Computed values

| crystal | symmetry | system | functional | result |
|---|---|---|---|---|
| (101) tetragonal Sc₃AgN surface | I4/mcm | top layer a half-occupied layer of ScAg, then Sc | r²SCAN | out-of-plane displacement of outer scandium atoms (positive away from the slab centre) -0.30 Å; out-of-plane displacement of outer silver atoms (positive away from the slab centre) -0.13 Å |
| (112̄0) rhombohedral BaTiO₃ surface | R3m | top layer a half-occupied layer of O, then BaTiO | r²SCAN | out-of-plane displacement of outer oxygen atoms (positive away from the slab centre) -0.24 Å |
| (001) monoclinic Na₂BeGeO₄ surface | P2₁/c | top layer O, then Be | r²SCAN | out-of-plane displacement of outer oxygen atoms (positive away from the slab centre) -0.02 Å |
| (112) tetragonal LuPt₂Si₂ surface | P4/nmm | top layer PtSi, then Lu₂Pt₂Si₂ | r²SCAN | out-of-plane displacement of outer silicon atoms (positive away from the slab centre) -0.05 Å; out-of-plane displacement of outer platinum atoms (positive away from the slab centre) -0.27 Å |
| (110) tetragonal NpCu₄Al₈ surface | I4/mmm | top layer a half-occupied layer of Cu, then 2 Al | r²SCAN | out-of-plane displacement of outer copper atoms (positive away from the slab centre) -0.48 Å |
| (110) monoclinic BiS₂ surface | C2/m | top layer Bi, then S | r2SCAN+rVV10 | out-of-plane displacement of outer bismuth atoms (positive away from the slab centre) -0.17 Å |
| RhBi3 | Pnma | (100) surface, ending in Bi over Bi, RhBi and Bi | r2SCAN+rVV10 | out-of-plane displacement of outer bismuth atoms (positive away from the slab centre) -0.22 Å |
| (112) tetragonal Rb₃Mn₂Cl₇ surface | I4/mmm | top layer Rb, then Cl and 2 Cl | r2SCAN+U+rVV10 | out-of-plane displacement of outer rubidium atoms (positive away from the slab centre) -0.51 Å |
| (103) tetragonal Ba₂NbO₄ surface | I4/mmm | top layer a half-occupied layer of O, then O and Ba | r²SCAN | out-of-plane displacement of outer oxygen atoms (positive away from the slab centre) -0.28 Å |
| (001) monoclinic HfS₂ surface | P2₁/m | top layer S, then Hf | r²SCAN | out-of-plane displacement of outer sulfur atoms (positive away from the slab centre) 0.16 Å |
| (100) cubic Ta₃Zn₂N surface | P4₁32 | top layer a half-occupied layer of TaN, then Zn | r²SCAN | out-of-plane displacement of outer nitrogen atoms (positive away from the slab centre) -0.33 Å; out-of-plane displacement of outer tantalum atoms (positive away from the slab centre) -0.27 Å |
| (101) tetragonal MnFe₂AuN surface | P4/mmm | top layer a half-occupied layer of MnFe, then FeAuN | r²SCAN | out-of-plane displacement of outer manganese atoms (positive away from the slab centre) -0.20 Å; out-of-plane displacement of outer iron atoms (positive away from the slab centre) -0.27 Å |
| (100) monoclinic CoC₂O₄·2H₂O surface | - | top layer H, then O | r2SCAN+U+rVV10 | out-of-plane displacement of outer hydrogen atoms (positive away from the slab centre) -0.09 Å |
| (001) orthorhombic MnAlGe surface | Pnma | top layer Al, then Ge | r²SCAN | out-of-plane displacement of outer aluminum atoms (positive away from the slab centre) -0.02 Å |
| (110) tetragonal Nb₃As surface | P4₂/n | top layer Nb, then Nb and Nb | r²SCAN | out-of-plane displacement of outer niobium atoms (positive away from the slab centre) -0.41 Å |
| Sr3Nb2O7 | I4/mmm | (103) surface, ending in half a plane of O over Sr | r²SCAN | out-of-plane displacement of outer oxygen atoms (positive away from the slab centre) -0.10 Å |
| (112) CuAu-I GaAlAs₂ surface | - | top layer GaAlAs₂, then GaAlAs₂ | r²SCAN | out-of-plane displacement of outer arsenic atoms (positive away from the slab centre) 0.22 Å; out-of-plane displacement of outer aluminum atoms (positive away from the slab centre) -0.46 Å; out-of-plane displacement of outer gallium atoms (positive away from the slab centre) -0.46 Å |
| (010) orthorhombic WMo₂ surface | Fmmm | top layer WMo₂, then WMo₂ | r²SCAN | out-of-plane displacement of outer tungsten atoms (positive away from the slab centre) -0.08 Å; out-of-plane displacement of outer molybdenum atoms (positive away from the slab centre) -0.09 Å |
| FeIr7 | Fm-3m | (110) surface, ending in half a plane of Ir over FeIr3 | r²SCAN | out-of-plane displacement of outer iridium atoms (positive away from the slab centre) -0.18 Å |
| (100) cubic HfTaFe₄ surface | F4̄3m | top layer a half-occupied layer of Hf, then 2 Fe | r²SCAN | out-of-plane displacement of outer hafnium atoms (positive away from the slab centre) -0.20 Å |
| ThCr2Si2-type SrPd2Sb2 | I4/mmm | (001) surface, ending in half a plane of Sr over Sb | r²SCAN | out-of-plane displacement of outer strontium atoms (positive away from the slab centre) -0.49 Å |
| TaFeCoGa | F-43m | (100) surface, ending in half a plane of FeCo over TaGa | r²SCAN | out-of-plane displacement of outer cobalt atoms (positive away from the slab centre) -0.15 Å; out-of-plane displacement of outer iron atoms (positive away from the slab centre) 0.01 Å |
| (101) orthorhombic BaVO₃Cl surface | Pnma | top layer Cl, then Ba | r²SCAN | out-of-plane displacement of outer chlorine atoms (positive away from the slab centre) -0.09 Å |
| (001) tetragonal CaHI surface | P4/nmm | top layer I, then Ca | r2SCAN+rVV10 | out-of-plane displacement of outer iodine atoms (positive away from the slab centre) 0.01 Å |
| PrAu2In | Fm-3m | (100) surface, ending in half a plane of Au over PrIn | r²SCAN | out-of-plane displacement of outer gold atoms (positive away from the slab centre) -0.29 Å |
| (110) orthorhombic SrBi₂Ta₂O₉ surface | Cmc2₁ | top layer BiO, then O | r²SCAN | out-of-plane displacement of outer bismuth atoms (positive away from the slab centre) -0.24 Å; out-of-plane displacement of outer oxygen atoms (positive away from the slab centre) -0.12 Å |
| (001) tetragonal W₃Mo surface | P4/mmm | top layer a half-occupied layer of WMo, then 2 W | r²SCAN | out-of-plane displacement of outer tungsten atoms (positive away from the slab centre) -0.21 Å; out-of-plane displacement of outer molybdenum atoms (positive away from the slab centre) -0.19 Å |
| (110) cubic CsSrF₃ surface | Pm3̄m | top layer a half-occupied layer of F, then CsSrF | r²SCAN | out-of-plane displacement of outer fluorine atoms (positive away from the slab centre) -0.74 Å |
| BiCoO(AsO4) | P-1 | (100) surface, ending in BiO over O | r2SCAN+U | out-of-plane displacement of outer bismuth atoms (positive away from the slab centre) -0.13 Å; out-of-plane displacement of outer oxygen atoms (positive away from the slab centre) -0.01 Å |
| (100) MgCu₂ Laves phase surface | - | top layer a half-occupied layer of Mg, then 2 Cu | r²SCAN | out-of-plane displacement of outer magnesium atoms (positive away from the slab centre) -0.22 Å |
| (101̄1) rhombohedral Ba₂N surface | R3̄m | top layer Ba, then N | r2SCAN+rVV10 | out-of-plane displacement of outer barium atoms (positive away from the slab centre) -0.12 Å |
| (0001) rhombohedral TlTbS₂ surface | R3̄m | top layer a half-occupied layer of Tl, then S | r2SCAN+rVV10 | out-of-plane displacement of outer thallium atoms (positive away from the slab centre) -0.38 Å |